DFT results

At the r2SCAN+rVV10 level, m-HfO2 (space group P21/c) with uncompensated oxygen vacancies at 1.56% of oxygen sites (clamped to the polar phase's (111) plane at 0% biaxial strain, in its own lowest orientation, Hf32O63 cell) (remark: the monoclinic phase is strongly distorted) shows a crystal density of 9.998 g/cm^3 and an effective polar optical phonon frequency of 285 1/cm.
According to r2SCAN+rVV10, Ga-doped wurtzite Al0.67Sc0.33N with Ga on 8.33% of cation sites (stress-free, one quasi-random Al28Sc16Ga4N48 cell) has a crystal density of 3.619 g/cm^3, an effective polar phonon frequency perpendicular to c of 604 1/cm and an effective frequency of polar phonons polarised along c of 487 1/cm.
According to r2SCAN+rVV10, La-doped tetragonal (P42/nmc) HfO2 with La on 6.25% of cation sites and compensating vacancies on 1.56% of O sites (clamped to the polar phase's (111) plane at +2% biaxial strain, in its own lowest orientation, one quasi-random Hf30La2O63 cell) (remark: the tetragonal cell is distorted, and is tetragonal only on average) has a crystal density of 10.047 g/cm^3 and an effective polar optical phonon frequency of 247 1/cm.
According to r2SCAN, amorphous TaC (remark: not checked against measurements; a learned potential made the glass) has a density of 13.17 g/cm³ and a rough bulk modulus of 240 GPa.
According to r2SCAN+rVV10, HfO2 in the tetragonal P42/nmc phase with 6.25% cerium substitution on the cation sublattice (clamped to the polar phase's (111) plane at +2% biaxial strain, in its own lowest orientation, one quasi-random Hf30Ce2O64 cell) (remark: the tetragonal cell is distorted, and is tetragonal only on average) has a crystal density of 10.192 g/cm^3 and an effective polar optical phonon frequency of 275 1/cm.
At the r2SCAN+rVV10 level, wurtzite AlN alloyed with Mg and Si at 8.33% and 8.33% of the cation sites, respectively ((0001) film at -2% biaxial strain, one quasi-random Al40Mg4Si4N48 cell) shows a crystal density of 3.349 g/cm^3, an effective polar phonon frequency perpendicular to c of 697 1/cm and an effective frequency of polar phonons polarised along c of 640 1/cm.
According to r2SCAN+rVV10, polar o-ZrO2 with 6.25% of the cations replaced by Y and 1.56% of the O sites left vacant as compensation ((111) film at -2% biaxial strain, one quasi-random Zr30Y2O63 cell) has a crystal density of 6.069 g/cm^3 and an effective polar optical phonon frequency of 308 1/cm.
According to rev-vdW-DF2, the Ru(GeCl3)2(CO)4 crystal (molecular crystal, space group P21, 4 formula units per primitive cell) has a calculated density of 2.460 g/cm^3 and a unit-cell length along the unique axis of 12.441 Å.
According to PBEsol, randomly distributed substitutional Si on Ta sites in cubic tantalum (Im-3m) (6.0 per 100 lattice sites) has a crystal density of 16.5 g/cm^3 and a volume dilatation referred to a perfect lattice of as many sites (uncertain by no less than 0.5 percentage points) of -1.5 %.
At the PBEsol level, randomly placed interstitial O atoms in Al3Nb (I4/mmm) (D022 structure, 6.2 per 100 lattice sites) shows a crystal density of 4.58 g/cm^3 and a volume dilatation referred to a perfect lattice of as many sites (uncertain by no less than 0.5 percentage points) of 2.8 %.
According to r2SCAN+rVV10, polar orthorhombic (Pca21) HfO2 with Gd on 6.25% of the cation sites and compensating vacancies on 1.56% of the O sites ((111) film at +1% biaxial strain, one quasi-random Hf30Gd2O63 cell) has a crystal density of 10.205 g/cm^3 and an effective polar optical phonon frequency of 291 1/cm.
At the r2SCAN+rVV10 level, wurtzite AlN with Zn on 16.7% of the cation sites and Si on 16.7% of the cation sites ((0001) film at +3% biaxial strain, one quasi-random Al32Zn8Si8N48 cell) shows a crystal density of 3.648 g/cm^3, an effective polar phonon frequency perpendicular to c of 579 1/cm and an effective frequency of polar phonons polarised along c of 569 1/cm.
According to rev-vdW-DF2, solid Sn(C5H10NO2)4 (C5H10NO2 has SMILES CCN(CC)C(=O)[O-]) (molecular crystal, space group C2/c, 2 formula units per primitive cell) has a calculated density of 1.478 g/cm^3 and a unit-cell length along the unique axis of 11.928 Å.
At the r2SCAN+rVV10 level, Y-doped wurtzite GaN with Y on 16.7% of cation sites ((0001) film at +2% biaxial strain, one quasi-random Ga40Y8N48 cell) shows a crystal density of 5.753 g/cm^3, an effective polar phonon frequency perpendicular to c of 493 1/cm and an effective frequency of polar phonons polarised along c of 436 1/cm.
At the r2SCAN+rVV10 level, Yb-doped tetragonal (P42/nmc) ZrO2 with Yb on 12.5% of cation sites and compensating vacancies on 3.12% of O sites (stress-free, one quasi-random Zr28Yb4O62 cell) shows a crystal density of 6.532 g/cm^3 and an effective polar optical phonon frequency of 250 1/cm.
According to rev-vdW-DF2, solid Zn(C11H22N2PS2)2 (C11H22N2PS2 has SMILES CC(C)P([S-])(=NC(=S)N1CCCC1)C(C)C) (molecular crystal, space group P21/c, 4 formula units per primitive cell, an ordered model of a disordered crystal) has a calculated density of 1.372 g/cm^3 and a unit-cell length along the unique axis of 15.159 Å.
At the r2SCAN+rVV10 level, polar o-Hf0.5Zr0.5O2 with 6.25% of the cations replaced by Sc and 1.56% of the O sites left vacant as compensation ((111) film at -3% biaxial strain, one quasi-random Hf15Zr15Sc2O63 cell) shows a crystal density of 8.243 g/cm^3 and an effective polar optical phonon frequency of 322 1/cm.
At the PBEsol level, amorphous Al3Li (melt-quenched) (remark: a learned potential made the glass) shows a volumetric mass density of 2.14 g/cm^3 and a volume change from the Pm-3m crystal with as many atoms (uncertain by 0.5 points or more) of 6.7 %.
At the r2SCAN+rVV10 level, polar orthorhombic (Pca21) ZrO2 with Ti on 6.25% of the cation sites ((111) film at -3% biaxial strain, one quasi-random Zr30Ti2O64 cell) shows a crystal density of 6.178 g/cm^3 and an effective polar optical phonon frequency of 317 1/cm.
At the r2SCAN+rVV10 level, monoclinic (P21/c) HfO2 with Ti on 12.5% of the cation sites (clamped to the polar phase's (111) plane at 0% biaxial strain, in its own lowest orientation, one quasi-random Hf28Ti4O64 cell) (remark: the monoclinic phase is strongly distorted) shows a crystal density of 9.401 g/cm^3 and an effective polar optical phonon frequency of 269 1/cm.
According to PBEsol, randomly placed H atoms on N sites in Mo2N (I41/amd) (3.1 per 100 lattice sites, or 9% of the N sites) (remark: the perfect host distorts too; even the perfect host changes shape in PBEsol, so it may not keep this structure) has a crystal density of 9.66 g/cm^3 and a volume dilatation referred to a perfect lattice of as many sites (uncertain by no less than 0.5 percentage points) of -1.4 %.
At the r2SCAN+rVV10 level, the tetragonal (P42/nmc) phase of HfO2 with cation-site Al on 3.12% of cation sites and anion-site F on 1.56% of anion sites (stress-free, one quasi-random Hf31AlO63F cell) (remark: the tetragonal cell is distorted, and is tetragonal only on average; the atoms moved further after the cell was relaxed, which leaves some stress) shows a crystal density of 10.375 g/cm^3 and an effective polar optical phonon frequency of 256 1/cm.
At the r2SCAN+rVV10 level, Zn-doped wurtzite BeO with Zn on 4.17% of cation sites (stress-free, one quasi-random Be46Zn2O48 cell) shows a crystal density of 3.244 g/cm^3, an effective polar phonon frequency perpendicular to c of 714 1/cm and an effective frequency of polar phonons polarised along c of 677 1/cm.
According to r2SCAN+rVV10, Ca-doped tetragonal (P42/nmc) HfO2 with Ca on 3.12% of cation sites and compensating vacancies on 1.56% of O sites (clamped to the polar phase's (001) plane at -2% biaxial strain, in its own lowest orientation, one quasi-random Hf31CaO63 cell) has a crystal density of 10.608 g/cm^3 and an effective polar optical phonon frequency of 194 1/cm.